DFT results

SOGGA predicts that tetragonal intermetallic Zr$_4$Ti$_4$ZnAg$_3$ (I4mm) has a theoretical band gap of 0.00 eV.
PBEsol predicts that hexagonal intermetallic Fe$_3$Sn (P6$_3$/mmc) (uniaxial [1$\bar{1}$00] strain of -0.5%) has a theoretical band gap of 0.00 eV.
rev-vdW-DF2 gives rhombohedral Bi$_3$SbTe$_6$ (R$\bar{3}$m) (at 6 gigapascals) (remark: doubtful: the gap is so narrow that the bands may be crossed or inverted) a theoretical band gap of 0.11 eV.
r2SCANh predicts that rhombohedral radium molybdenum fluoride RaMoF$_6$ (R$\bar{3}$m) (under biaxial strain of -2% in the (11$\bar{2}$0) plane) has a theoretical band gap of 1.69 eV.
PBEsol+D3(BJ) gives trigonal magnesium mercury sulfide MgHg$_2$S$_3$ (P$\bar{3}$m1) (in the MgHg$_2$Se$_3$ lattice) a theoretical band gap of 0.00 eV.
r2SCAN predicts that Pb4Cd2TeSSe4 (C2) (+1.6% biaxial strain in the (100) plane) has a theoretical band gap of 0.67 eV.
r2SCAN predicts that orthorhombic intermetallic NbNi$_2$ (Immm) ([001], [100] shear strain component = +1.2%) has a theoretical band gap of 0.00 eV.
LDA (VWN) gives trigonal intermetallic CuAuBiSn$_2$ (P3m1) a theoretical band gap of 0.00 eV.
HSE06 gives trigonal intermetallic Fe$_3$Co$_3$Pd$_4$ (P3m1) a theoretical band gap of 0.00 eV.
r2SCAN predicts that tetragonal intermetallic PdNiAu$_6$ (I4/mmm) (under biaxial strain of -2% in the (001) plane) has a theoretical band gap of 0.00 eV.
HSEsol gives tetragonal TiRh (under biaxial strain of +1% in the (001) plane) a theoretical band gap of 0.00 eV. Measurements on unstrained TiRh (phase not stated) find a band gap of 0 eV (a metal, no gap).
B3PW91 gives stillwellite-type PbBPO$_5$ a theoretical band gap of 6.41 eV.
LDA gives massicot (PbO) (at 1 gigapascals) a theoretical band gap of 1.87 eV. As measured, PbO (massicot (β), Pbcm) at ambient pressure has a band gap of 2.8 eV (approximate value).
HSE06 gives trigonal Ti$_3$SbO$_2$ (P$\bar{3}$m1) a theoretical band gap of 0.00 eV.
EV93 predicts that monoclinic Mg$_2$CdPbSeTe$_3$ (Pm) has a theoretical band gap of 1.52 eV.
HSE06 gives Pb6CdSnSe8 (P2/m) (-1.5% uniaxial strain along [100]) a theoretical band gap of 0.39 eV.
r2SCAN gives tetragonal intermetallic CoGa$_3$ (P4$_2$/mnm) a theoretical band gap of 0.00 eV. When it is measured, the band gap is 0 eV (tetragonal, a metal, no gap).
HSE06 predicts that CrS (P63/mmc) (+2.4% biaxial strain in the (0001) plane, other dimensions held) has a theoretical band gap of 0.00 eV.
SOGGA predicts that hexagonal strontium nickel palladium silicide SrNiPdSi (P$\bar{6}$m2) has a theoretical band gap of 0.00 eV.
HISS gives cubic Kr (Im$\bar{3}$m) a theoretical band gap of 9.27 eV. Measurements on Kr (solid, Fm-3m) find a band gap of 11.7 eV (from Wannier series limit, n=2 and 3 lines, optical exciton series).
PBEsol gives orthorhombic intermetallic GdCu$_2$ (Imma) (+3% equibiaxial strain in (001), other strain components zero) a theoretical band gap of 0.00 eV.
HSE06 gives hexagonal Sr$_3$Sb$_2$P (P$\bar{6}$2m) (in the Ba$_3$Sb$_2$P lattice) a theoretical band gap of 0.47 eV.
HSEsol predicts that tetragonal lanthanum yttrium indium oxide La$_2$Y$_2$In$_2$O (I4/mmm) has a theoretical band gap of 0.00 eV.
GLLB-SC predicts that trigonal magnesium aluminum selenide Mg$_2$Al$_2$Se$_5$ (P$\bar{3}$m1) (at 3 gigapascals) has a theoretical band gap of 3.10 eV.
B3PW91 gives CHBr3 (P63) (at 8 GPa) a theoretical band gap of 4.76 eV.
evGW0@r2SCAN gives triclinic Li$_2$Ba$_7$Pb$_2$P$_{12}$O$_{40}$ (P$\bar{1}$) a theoretical band gap of 7.19 eV.
HSE06 predicts that rhombohedral scandium aluminum oxide ScAlO$_3$ (R$\bar{3}$) has a theoretical band gap of 6.47 eV.
HSE06 predicts that orthorhombic zinc aluminum oxide ZnAl$_2$O$_4$ (Cmcm) has a theoretical band gap of 5.47 eV.
HSE06 predicts that monoclinic ordered CsK$_{0.5}$Rb$_{0.5}$Se$_3$ (Cm) (in the Cs$_2$KRbTe$_6$ lattice) has a theoretical band gap of 1.90 eV.
r2SCAN predicts that Ta5VRhSb (Pmm2) has a theoretical band gap of 0.00 eV.
HSE06 predicts that trigonal ordered Cd$_{0.125}$Zn$_{0.875}$Te (P3m1) has a theoretical band gap of 1.88 eV.
HSE06 gives tetragonal intermetallic Co$_5$Al (P4/mmm) a theoretical band gap of 0.00 eV.